DFT results

r2SCAN predicts that Al on a Si site at the Si-terminated NiSi2(111)/Ti-terminated TiN(111) coincidence interface (substituting on the most compressed Si site, one solute atom per 0.88 nm², matched at 7:12 surface cells, rotated by 10.9°, TiN strained by -2.8% and -2.8%) (remark: not checked against measurements; an idealized interface, with no sites tried inside the TiN) has a ΔE_seg from a substitutional site in bulk NiSi2 (negative = attractive) of 0.28 eV.
PBEsol predicts that Ru on the Si sublattice at the Σ5 (310)[001] symmetric tilt GB of NiSi2 with the fluorite structure (one solute atom per 0.92 nm²) (remark: not checked against measurements) has an impurity segregation energy at the most favourable site with respect to a substitutional lattice site in bulk NiSi2 (negative = exothermic) of -0.29 eV.